r2SCAN ΔSCF on r2SCAN+rVV10 geometries run on Ru(0001)-(2×2) with 0.25 ML of O in hcp sites, Cl atom (bonded to Ru of the surface) of reacted SOCl2 (split into OS (on Ru) and 2 × Cl (on Ru)), coverage 0.99 per nm² (remark: other products may be lower) finished: binding energy Eb of the chlorine 2p3/2 level with respect to the Fermi energy after calibration to one experimental line = 196.98 eV
PBEsol ΔSCF on r2SCAN+rVV10 geometries run on Mo(110)-(2×1) with 0.5 ML of O in threefold hollow sites, Cl atom (bonded to 3 Mo of the surface) of reacted SiMe3Cl (split into C3H9Si (on O) and Cl (on Mo)), coverage 0.89 per nm² (remark: its lab check passed, but had no case like this; other products may be lower) finished: binding energy Eb of the chlorine 2p3/2 level with respect to the Fermi energy after calibration to one experimental line = 199.05 eV
PBEsol ΔSCF on r2SCAN+rVV10 geometries run on a-InGaZnO4 with OH coverage of 6.9 nm⁻², Cl atom (bonded to Ti; accepting an H bond from O; one of 3 alike) of intact adsorbed TiCl4, coverage 0.86 per nm² (remark: its lab check passed, but had no case like this; one small patch, and a learned potential made the glass; the surface is metastable, as it has a lower form; a bond of the surface opens) finished: BE(Cl 2p3/2) relative to E_vac of the surface prior to adsorption (single-line experimental calibration) = 203.48 eV
PBEsol ΔSCF on r2SCAN+rVV10 geometries run on low-cristobalite SiO2 (101) facet terminated by single silanols at 4.9/nm², Cl atom (in CH3Cl3MoO; bonded to Mo; accepting an H bond from O; one of 3 alike) of the adsorbed product of the step O-MoCl4* + MeOH → O-MoCl3(OMe)* + HCl (earlier: MoCl5 binds at O-H and loses Cl as HCl), coverage 0.61 per nm² (remark: its lab check passed, but had no case like this; the product may have lower forms) finished: BE(Cl 2p3/2) relative to E_vac of the surface prior to adsorption (single-line experimental calibration) = 204.48 eV
RPBE ΔSCF on r2SCAN+rVV10 geometries run on clean NiSi(010) slab (Miller indices referred to the Pnma cell with b shortest), Cl atom (in CH3Cl2Si; bonded to Si, and to Ni of the surface) of reacted SiMeCl3 (split into CH3Cl2Si (on Ni and Si) and Cl (on Si)), coverage 0.89 per nm² (remark: its lab check passed, but had no case like this; the thin slab distorts; the surface is metastable, as it has a lower form; other products may be lower) finished: binding energy Eb of the chlorine 2p3/2 level with respect to the Fermi energy after calibration to one experimental line = 199.53 eV
PBEsol ΔSCF on r2SCAN+rVV10 geometries run on bare NiAl(110), Cl atom (bonded to W) of intact adsorbed WCl5, coverage 1.08 per nm² (remark: its lab check passed, but had no case like this; a charge-transfer final state, so the main line may lie higher) finished: binding energy Eb of the chlorine 2p3/2 level with respect to the Fermi energy after calibration to one experimental line = 197.35 eV
r2SCAN ΔSCF on r2SCAN+rVV10 geometries run on a-HfO2 with OH coverage of 6.7 nm⁻², Cl atom (in ClMoO2; bonded to Mo; accepting an H bond from O) of the adsorbed product of the step O-H* + MoO2Cl2 → O-MoO2Cl* + HCl, coverage 0.84 per nm² (remark: its lab check passed, but had no case like this; one small patch, and a learned potential made the glass; the product may have lower forms) finished: BE(Cl 2p3/2) relative to E_vac of the surface prior to adsorption (single-line experimental calibration) = 203.20 eV
r2SCAN ΔSCF on r2SCAN+rVV10 geometries run on β-Si3N4(0001) with 6.0 NH2 and 6.0 NH per nm², Cl atom (in AlCl2; bonded to Al; accepting an H bond from N; one of 2 alike) of the adsorbed product of the step N-H* + AlCl3 → N-AlCl2* + HCl, coverage 0.67 per nm² (remark: its lab check passed, but had no case like this; the product may have lower forms) finished: BE(Cl 2p3/2) relative to E_vac of the surface prior to adsorption (single-line experimental calibration) = 202.68 eV
HSE06 ΔSCF on r2SCAN+rVV10 geometries run on a-Al2O3 with OH coverage of 7.2 nm⁻², Cl atom (bonded to Al; accepting 2 H bonds from O) of intact adsorbed AlMe2Cl, coverage 0.90 per nm² (remark: its lab check passed, but had no case like this; one small patch, and a learned potential made the glass; the surface is metastable, as it has a lower form; a bond of the surface opens) finished: BE(Cl 2p3/2) relative to E_vac of the surface prior to adsorption (single-line experimental calibration) = 203.93 eV
r2SCAN ΔSCF on r2SCAN+rVV10 geometries run on Cl–Si(100)(2×1) with one Si–Cl bond per dimer atom, surface Cl atom (bonded to Sn of the adsorbate; 0.3 Å below the adsorbate-free surface's top heavy atom) beside reacted Sn(NMe2)4 (split into C4H12Cl2N2Sn (with Cl2 from the slab, with no bond to the surface) and 2 × C2H6N (on Si)), coverage 0.85 per nm² (remark: its lab check passed, but had no case like this; other products may be lower) finished: BE(Cl 2p3/2) relative to E_vac of the surface prior to adsorption (single-line experimental calibration) = 203.96 eV
RPBE ΔSCF on r2SCAN+rVV10 geometries run on bare Ir(111) slab, Cl atom (bonded to 3 Ir of the surface) of reacted GeCl4 (split into Cl3Ge (on Ir) and Cl (on Ir)), coverage 0.98 per nm² (remark: its lab check passed, but had no case like this; other products may be lower) finished: binding energy Eb of the chlorine 2p3/2 level with respect to the Fermi energy after calibration to one experimental line = 198.84 eV
r2SCAN ΔSCF on r2SCAN+rVV10 geometries run on AlN(0001) with three NH2 and one NH3 per four outermost Al atoms, one on each, Cl atom (bonded to Al of the surface; accepting 4 H bonds from N) of reacted Si2Cl6 (split into Cl5H2NSi2 (with NH2 from the slab, with no bond to the surface) and Cl (on Al)), coverage 1.00 per nm² (remark: its lab check passed, but had no case like this; the slab has an unscreened polarization field; the slab's own field lowers the top's lines by roughly 0.55 eV against the substrate's; other products may be lower) finished: BE(Cl 2p3/2) relative to E_vac of the surface prior to adsorption (single-line experimental calibration) = 202.95 eV
r2SCAN ΔSCF on r2SCAN+rVV10 geometries run on pristine RuAl (110) facet, Cl atom (bonded to Si, and to Ru of the surface) of intact adsorbed SiH3Cl, coverage 1.00 per nm² (remark: its lab check passed, but had no case like this; at best metastable, as a reacted form is lower) finished: binding energy Eb of the chlorine 2p3/2 level with respect to the Fermi energy after calibration to one experimental line = 200.26 eV
PBEsol ΔSCF on r2SCAN+rVV10 geometries run on adsorbate-free CoSi2(111) cut to expose an intact Si-Co-Si sandwich layer, Cl atom (bonded to Zr, and to Si of the surface; one of 2 alike) of intact adsorbed ZrCl4, coverage 0.91 per nm² (remark: its lab check passed, but had no case like this; at best metastable, as a reacted form is lower) finished: binding energy Eb of the chlorine 2p3/2 level with respect to the Fermi energy after calibration to one experimental line = 198.82 eV
RPBE ΔSCF on r2SCAN+rVV10 geometries run on (111)-oriented TiN with O on every N site of the next growth layer and H attached to one of every three such O atoms, Cl atom (bonded to Al; accepting an H bond from O) of intact adsorbed AlMe2Cl, coverage 1.08 per nm² (remark: its lab check passed, but had no case like this; an idealized termination; the hole is probably overscreened in this small cell) finished: binding energy Eb of the chlorine 2p3/2 level with respect to the Fermi energy after calibration to one experimental line = 199.10 eV
RPBE ΔSCF on r2SCAN+rVV10 geometries run on bare TiSi2 (001) substrate (C54 phase), Cl atom (in Cl4Ta; bonded to Ta) of reacted TaCl5 (split into Cl4Ta (on Si and Ti) and Cl (on Ti)), coverage 0.64 per nm² (remark: its lab check passed, but had no case like this; the thin slab distorts; the surface is metastable, as it has a lower form; other products may be lower) finished: binding energy Eb of the chlorine 2p3/2 level with respect to the Fermi energy after calibration to one experimental line = 198.79 eV